Calculated properties

- MgTiSnO5 in Cmc21: PBE (remark: doubtful: it includes the strain energy of another functional's geometry) formation energy from the elements -2.32 eV atom⁻¹
- TiSnS4 (titanium tin sulfide) in P2/m, 2D sheet, 1 layer: PBE+D3(BJ) formation energy from the elements -0.82 eV atom⁻¹
- K4Ta3NbS12 in R3m: PET-MAD-S 1.6 (machine-learned potential) formation energy from the elements -1.24 eV atom⁻¹
- Pb3SiC2 in P3m1: PET-OMat-S (machine-learned potential) (remark: doubtful: it includes the strain energy of another functional's geometry) formation energy from the elements 0.81 eV atom⁻¹
- WMoS2Te2 in Pm: LDA (remark: doubtful: it includes the strain energy of another functional's geometry) formation energy from the elements -0.61 eV atom⁻¹
- Li2BaMgAs2O8 in P-3: PBEsol formation energy from the elements -2.14 eV atom⁻¹
- WMoTe4 (tungsten molybdenum telluride) in C2/m, 2D sheet, 1 layer: PBEsol (remark: doubtful: it includes the strain energy of another functional's geometry) formation energy from the elements -0.06 eV atom⁻¹
- 1T-NbSe2 in P-3m1: SevenNet-0 (machine-learned potential) (remark: doubtful: it includes the strain energy of another functional's geometry) formation energy from the elements -0.79 eV atom⁻¹
- Sn2Ge2S4TeSe3, 2D sheet: PBEsol formation energy from the elements -0.21 eV atom⁻¹
- Nb3WS4Se4 in Cm: PBE+D3(BJ) formation energy from the elements -0.93 eV atom⁻¹
- In5Al3Te8 (indium aluminum telluride) in C2: r²SCAN formation energy from the elements -0.37 eV atom⁻¹
- indium(II) selenide in R3m: PET-MAD-S 1.6+D3(BJ) (machine-learned potential) formation energy from the elements -0.67 eV atom⁻¹; vs experiment: formation enthalpy -118 kJ/mol (rhombohedral, 298 K)